Mn3ZnC2 (manganese zinc carbide) (No. 194) was studied in r²SCAN, where its 450 nm reflectance equals 44 %, its 550 nm reflectance equals 52 %, its 633 nm reflectance equals 57 % and its 650 nm reflectance equals 58 %. Ti10NiSb5 (titanium nickel antimonide) (No. 97) was studied in r²SCAN, where its 450 nm reflectance equals 42 %, its 550 nm reflectance equals 44 %, its 633 nm reflectance equals 47 % and its 650 nm reflectance equals 48 %. La2ScHfAs4 (lanthanum scandium hafnium arsenide) (No. 10) was studied in r²SCAN, where its 450 nm reflectance equals 39 %, its 550 nm reflectance equals 40 %, its 633 nm reflectance equals 39 % and its 650 nm reflectance equals 38 %. Within r²SCAN, the Sr-Ir-Zn compound SrIr2Zn9 (No. 141) is found to have a 450 nm reflectance of 58 %, a 550 nm reflectance of 56 %, a 633 nm reflectance of 61 % and a 650 nm reflectance of 63 %. Within r²SCAN, the Rh-Pt-Al compound RhPt3Al (No. 63) is found to have a 450 nm reflectance of 62 %, a 550 nm reflectance of 65 %, a 633 nm reflectance of 66 % and a 650 nm reflectance of 65 %. Within r²SCAN, the Zn-In-Ga compound Zn2In2Ga (No. 127) is found to have a 450 nm reflectance of 90 %, a 550 nm reflectance of 90 %, a 633 nm reflectance of 91 % and a 650 nm reflectance of 91 %. the Pd-Ni-Ga compound Pd2NiGa (No. 225) was studied in r²SCAN, where its 450 nm reflectance equals 53 %, its 550 nm reflectance equals 49 %, its 633 nm reflectance equals 44 % and its 650 nm reflectance equals 45 %. Within r²SCAN, ordered Ta0.8Nb0.2Mn (No. 123) is found to have a 450 nm reflectance of 61 %, a 550 nm reflectance of 61 %, a 633 nm reflectance of 59 % and a 650 nm reflectance of 59 %. Within r²SCAN, Sc2Ir6C (scandium iridium carbide) (No. 225) is found to have a 450 nm reflectance of 59 %, a 550 nm reflectance of 54 %, a 633 nm reflectance of 50 % and a 650 nm reflectance of 49 %. NiAl (Pmmn) was studied in r²SCAN, where its 450 nm reflectance equals 42 %, its 550 nm reflectance equals 43 %, its 633 nm reflectance equals 42 % and its 650 nm reflectance equals 42 %. Within r²SCAN, MgRu2B2 (magnesium ruthenium boride) (No. 127) is found to have a 450 nm reflectance of 40 %, a 550 nm reflectance of 52 %, a 633 nm reflectance of 55 % and a 650 nm reflectance of 56 %. Within r²SCAN, the Mg-Pd-Ag compound Mg6Pd2Ag (No. 164) is found to have a 450 nm reflectance of 68 %, a 550 nm reflectance of 65 %, a 633 nm reflectance of 57 % and a 650 nm reflectance of 58 %. Pd9ZnBi2 (P4/mmm) was studied in r²SCAN, where its 450 nm reflectance equals 64 %, its 550 nm reflectance equals 68 %, its 633 nm reflectance equals 65 % and its 650 nm reflectance equals 65 %. the Mg-Mn-Ni-Rh compound MgMnNiRh (No. 216) was studied in r²SCAN, where its 450 nm reflectance equals 45 %, its 550 nm reflectance equals 55 %, its 633 nm reflectance equals 57 % and its 650 nm reflectance equals 58 %. Within r²SCAN, MgGaF6 (magnesium gallium fluoride) (No. 225) is found to have a 450 nm reflectance of 1 %, a 550 nm reflectance of 0.0 %, a 633 nm reflectance of 1 % and a 650 nm reflectance of 1 %. ordered Hf0.5Zr0.5VAs (No. 107) was studied in r²SCAN, where its 450 nm reflectance equals 54 %, its 550 nm reflectance equals 56 %, its 633 nm reflectance equals 55 % and its 650 nm reflectance equals 55 %. Within r²SCAN, the Cu-Ag-Au compound CuAg2Au (No. 139) is found to have a 450 nm reflectance of 55 %, a 550 nm reflectance of 74 %, a 633 nm reflectance of 90 % and a 650 nm reflectance of 92 %. Within r²SCAN, the Sc-Mg-Ag-Ga compound Sc4MgAgGa2 (No. 166) is found to have a 450 nm reflectance of 49 %, a 550 nm reflectance of 51 %, a 633 nm reflectance of 54 % and a 650 nm reflectance of 55 %. CoPtGe2 (Pmc21) was studied in r²SCAN, where its 450 nm reflectance equals 48 %, its 550 nm reflectance equals 53 %, its 633 nm reflectance equals 55 % and its 650 nm reflectance equals 55 %. Sr2Zn3AlSi4 (strontium zinc aluminum silicide) (No. 115) was studied in r²SCAN, where its 450 nm reflectance equals 53 %, its 550 nm reflectance equals 48 %, its 633 nm reflectance equals 46 % and its 650 nm reflectance equals 46 %. Mg3Ni6Si5 (Pmmn) was studied in r²SCAN, where its 450 nm reflectance equals 47 %, its 550 nm reflectance equals 49 %, its 633 nm reflectance equals 51 % and its 650 nm reflectance equals 53 %. the Zr-Ru-Ag compound Zr5Ru4Ag (No. 123) was studied in r²SCAN, where its 450 nm reflectance equals 45 %, its 550 nm reflectance equals 50 %, its 633 nm reflectance equals 53 % and its 650 nm reflectance equals 54 %. Within r²SCAN, the Y-Rh-Zn compound YRh2Zn (No. 123) is found to have a 450 nm reflectance of 52 %, a 550 nm reflectance of 50 %, a 633 nm reflectance of 51 % and a 650 nm reflectance of 54 %. Within r²SCAN, YPd4Au5 (C2/m) is found to have a 450 nm reflectance of 50 %, a 550 nm reflectance of 56 %, a 633 nm reflectance of 58 % and a 650 nm reflectance of 58 %.